Computed values

1. a-InZnO (In:Zn = 1:5), O atom (bonded to 1 In and 3 Zn; 3.43 Å from the defect) at interstitial H (charge +1; as a hydroxyl; nearest metals Zn at 2.4 Å, Zn at 2.5 Å, Zn at 2.5 Å, Zn at 2.6 Å and Zn at 2.6 Å): HSE06 on r2SCAN geometries (remark: such values missed their lab check; a learned potential made the glass; includes a lasting rearrangement of the glass) ¹⁷O C_Q 2.16 MHz
2. single adatom of Sb at a step of type A (square microfacet) on Ag(111): r2SCAN+rVV10 (remark: not checked against measurements) energy change on adsorbing a free atom at the step's foot (negative if bound) -3.636 eV
3. a-GaZnO (Ga:Zn = 5:1), Ga atom (bonded to 5 O at 1.84 to 2.12 Å), quenched, defect-free, sample ID 5: r2SCAN with semicore states (remark: such values missed their lab check; a learned potential made the glass) NQCC C_Q for Ga-71 -25.1 MHz
4. vacancy-compensated Li-doped zinc-blende Zn0.67Mg0.33O (8.33% of cation sites substituted, 4.17% of O sites vacant), zero external stress, random alloy modelled by one Zn28Mg16Li4O46 SQS: DFT (PBEsol) (remark: not checked against measurements) energy difference from the wurtzite phase, E − E_wurtzite 31.2 meV per formula unit
5. low-cristobalite SiO2(101) carrying 4.9 single silanol (≡Si–OH) sites per nm², etch step (*CH2)SiF3 + HF(g) + NH3(g) → *CH3 + NH3(g) + SiF4(g) (HF breaking the last Si-C back bond, with NH3 as the proton's relay), 1.63 nm² surface cell: rev-vdW-DF2//r2SCAN+rVV10 (remark: r2SCAN+rVV10 missed its lab check on barriers; a barrierless path may exist; a higher saddle may lie on the way; the saddle covers only a later part of the step) TS energy relative to isolated reactants -0.08 eV
6. a shorted capacitor of polar (Pca21) ZrO2 (001) between RuAl(110) electrodes, 8 cation planes thick, CsCl-type RuAl strained to fit the film, abrupt single-domain model, polarization counted from cubic fluorite, polarized from bottom to top, with one O moved from the film's outermost layer into the electrode at the bottom interface, one per 80 Å², neutral cell: RPBE on r2SCAN+rVV10 geometries (remark: the same calculation in r2SCAN+rVV10 missed its lab check) total-energy change for uptake of that oxygen atom by the electrode 2.49 eV
7. interstitially incorporated Sn in amorphous LaAlO3, q = +4, ensemble mean over amorphous models, lowest-energy site in each: r2SCAN meta-GGA (remark: this method missed its lab check; a learned potential made the glass) distance from Sn to its nearest neighbor 1.99 Å
8. gaseous POCl3, name: phosphoryl chloride: binary-encounter-Bethe (BEB) theory on Hartree-Fock orbitals with an ωB97M-V threshold (remark: this method missed its lab check) peak value of the total electron ionisation cross-section Q_ion 12.2 Å²
9. tetragonal SrTiO3(001) exposing a bare TiO2 surface plane, etch step CHF3(g) → CHF2 (on 1 O and 1 Ti) + F (on 1 Ti) (CHF3 breaking its C-F bond), 1.21 nm² surface cell: r2SCAN+rVV10 fluorine-carbon distance in the transition-state geometry, for the bond that breaks 2.14 Å, lower limit of the imaginary vibrational frequency at the transition state 347 cm⁻¹
10. HfSiO4 in I41/amd, Si on Hf's site next to Si on Hf's site, charge +1, spin 1/2, about C1 symmetry, nucleus: Hf with 8 O at 1.98 to 2.35 Å, 2.35 Å from the atom with the most spin: HSE06 hybrid DFT (remark: the isotropic part lacks core polarization) isotropic component of the ¹⁷⁷Hf hyperfine tensor -12.0 MHz, ¹⁷⁷Hf anisotropic hyperfine parameter b (A∥ = a + 2b) -0.48 MHz
11. an extra Zn atom in amorphous TaB2, relaxed from the largest voids, mean over sites: r2SCAN meta-GGA (remark: a learned potential made the glass) Bader partial charge of zinc at the transition state of the lowest-activation-energy hop 0.10 e, volume of the Bader basin of Zn at the easiest hop's saddle 12.0 Å³, on-site magnetic moment of zinc at the saddle point of the lowest-activation-energy hop 0 μB, nearest-neighbor distance of Zn at the saddle point of the lowest-barrier hop 2.00 Å
12. otherwise uncovered (110) surface of GaP, reaction In(CH3)2* → InCH3* + CH3(g) (desorption of a radical) at a surface P atom, 1.25 nm² surface cell: r2SCAN+rVV10 (remark: not checked against measurements) desorption reaction energy 2.11 eV